Within r2SCAN molecular dynamics, the recoil ejection of Hf from the surface of hydroxylated m-HfO2(-111) slab, 2.3 OH nm⁻² terminal and 2.3 OH nm⁻² bridging (kick along the outward normal to the Hf atom, which has 6 Hf-O bonds to the surface and lies 2.28 Å below the highest atom, 1.31 nm² cell at 0 K, one trajectory after a recoil of 22.24 eV, the departing fragment being the kicked atoms with any ligands that hung on them, less any that have broken away) (remark: may be off, as the trajectory didn't conserve energy well) is found to have a kinetic energy of the departing fragment along the surface normal at t = 109.3 fs of 3.70 eV, a kinetic energy of the departing fragment along the surface normal at t = 136.3 fs of 2.50 eV, a kinetic energy of the departing fragment along the surface normal at t = 167.8 fs of 2.46 eV, a kinetic energy of the departing fragment along the surface normal at t = 200.17 fs of 1.94 eV, a kinetic energy of the departing fragment along the surface normal at t = 234.15 fs of 1.71 eV and a kinetic energy of the departing fragment along the surface normal at t = 273.15 fs of 1.40 eV.

The recoil ejection of AlO from the surface of initially bare Al(110), then modified (added O: 2.2 per nm²) (kick along the outward normal to the group AlO as a whole with ligands that it shared with its neighbours, which has 6 Al-Al, 1 Al-O and 2 O-Al bonds to the surface and whose Al lies 1.29 Å below the highest atom, 0.90 nm² cell at 0 K, one trajectory after a recoil of 8.59 eV, the departing fragment being the kicked atoms with any ligands that hung on them, less any that have broken away) was studied in r2SCAN molecular dynamics, where its kinetic energy of the departing fragment along the surface normal at t = 8.66 fs equals 7.35 eV, its kinetic energy of the departing fragment along the surface normal at t = 17.92 fs equals 5.52 eV, its kinetic energy of the departing fragment along the surface normal at t = 29.14 fs equals 4.67 eV, its kinetic energy of the departing fragment along the surface normal at t = 40.02 fs equals 3.86 eV, its kinetic energy of the departing fragment along the surface normal at t = 53.2 fs equals 2.56 eV and its kinetic energy of the departing fragment along the surface normal at t = 69.17 fs equals 1.48 eV.